Crystal	Case	Method	Remark	Molecular adsorption energy (negative if bound) [eV]
amorphous SiO2 with 4.1×10¹⁴ OH/cm²	MoCl5 adsorbed on a full inhibitor layer of (3-aminopropyl)triethoxysilane (bound by APTES + H* → SiC7H18NO2* + C2H6O; 1.4 per nm²), less one molecule per cell,, A = 1.45 nm² per cell	r2SCAN+rVV10	not checked against measurements; one patch of a glass that a learned potential made; the slab has a lower form	-1.48
bare (110) face of tungsten	MoO2Cl2 adsorbed on a full inhibitor layer of butanal (bound by butanal → C4H7O* + ½ H2; 4.0 per nm²), less one molecule per cell,, A = 1.48 nm² per cell	r2SCAN+rVV10	not checked against measurements	-4.26
amorphous Si3N4, surface groups: 4.3 NH2/nm² + 4.3 NH/nm²	tetrakis(dimethylamido)hafnium adsorbed on a full inhibitor layer of acetylacetone (enol) (bound by Hacac + NH2* → C5H7O2* + NH3; 3.4 per nm²), less one molecule per cell,, A = 1.16 nm² per cell	HSE06-D3(BJ)//r2SCAN+rVV10	not checked against measurements; one patch of a glass that a learned potential made; the slab has a lower form	-0.93
Mo native oxide, modeled as a-MoO3 with 4.1 OH/nm²	tricarbonyl(trimethylenemethane)ruthenium adsorbed on a full inhibitor layer of acetic acid (bound by AcOH + OH* → C2H3O2* + H2O; 4.1 per nm²), less one molecule per cell,, A = 1.46 nm² per cell	HSE06-D3(BJ)//r2SCAN+rVV10	not checked against measurements; a structure isn't fully relaxed; one patch of a glass that a learned potential made; the reference layer relaxed to a lower form	-0.58
amorphous HfO2 with 6.7×10¹⁴ OH/cm²	tetrakis(ethylmethylamido)hafnium adsorbed on a full inhibitor layer of trimethoxy(propyl)silane (bound by Si(nPr)(OMe)3 + H* → SiC5H13O2* + CH4O; 2.5 per nm²), less one molecule per cell,, A = 1.19 nm² per cell	optB88-vdW//r2SCAN+rVV10	not checked against measurements; crowded by its periodic images; one patch of a glass that a learned potential made	-1.33
OH-covered Cu2O(100) (5.6 bridging OH per nm²), a model for native Cu oxide	bis(2,4-dimethylpentadienyl)ruthenium adsorbed, A = 1.43 nm² per cell	rev-vdW-DF2//r2SCAN+rVV10	not checked against measurements	-0.75
Si0.5Ge0.5(100)-(2×1), with one Cl on each dimer atom	BCl3 adsorbed, 1.22 nm² cell	rev-vdW-DF2//r2SCAN+rVV10	not checked against measurements; one random arrangement of the alloy	-0.23
bare Ru(0001)	dichlorobis(cyclopentadienyl)hafnium adsorbed, 1.01 nm² cell	optB88-vdW//r2SCAN+rVV10	not checked against measurements	-1.60
amorphous WO3 with 4.1 OH per nm² (a model of tungsten's native oxide)	HfCl4 adsorbed on a full inhibitor layer of bis(dimethylamino)dimethylsilane (bound by SiMe2(NMe2)2 + 2 H* → SiC4H13N* + C2H7N; 2.0 per nm²), 1.46 nm² cell	optB88-vdW//r2SCAN+rVV10	not checked against measurements; one patch of a glass that a learned potential made; other bonds change too	-1.33
amorphous Al2O3 with 7.2×10¹⁴ OH/cm²	MoCl5 adsorbed on a full inhibitor layer of trichloro(propyl)silane (bound by Si(nPr)Cl3 + H* → SiC3H7Cl2* + HCl; 2.7 per nm²), A = 1.11 nm² per cell	HSE06-D3(BJ)//r2SCAN+rVV10	not checked against measurements; one patch of a glass that a learned potential made; the slab has a lower form	-1.05
bare Mo(110)	MoCl5 adsorbed on a full inhibitor layer of trimethoxy(propyl)silane (bound by Si(nPr)(OMe)3 → SiC5H13O2* + CH2O* + ½ H2; 2.0 per nm²), less one molecule per cell,, 1.54 nm² cell	optB88-vdW//r2SCAN+rVV10	not checked against measurements; its electronic state is in doubt	-6.70
bare TiN(100)	HfI4 adsorbed, 1.16 nm² cell	r2SCAN+rVV10	not checked against measurements	-3.93
amorphous TiO2 with 4.1×10¹⁴ OH/cm²	MoO2Cl2 adsorbed on a full inhibitor layer of butanethiol (bound by BuSH + OH* → C4H9S* + H2O; 2.7 per nm²), A = 1.46 nm² per cell	HSE06-D3(BJ)//r2SCAN+rVV10	not checked against measurements; one patch of a glass that a learned potential made	-1.48
hydroxylated monoclinic ZrO2(-111), with 4.5 bridging OH per nm²	dichlorobis(cyclopentadienyl)hafnium adsorbed, 1.33 nm² cell	rev-vdW-DF2//r2SCAN+rVV10	not checked against measurements; includes a rearrangement of the surface	-1.35
bare (111) face of copper	trichloro(cyclopentadienyl)hafnium adsorbed on a full inhibitor layer of butanethiol (bound by BuSH → C4H9S* + ½ H2; 6.1 per nm²), A = 1.48 nm² per cell	rev-vdW-DF2//r2SCAN+rVV10	not checked against measurements	-0.35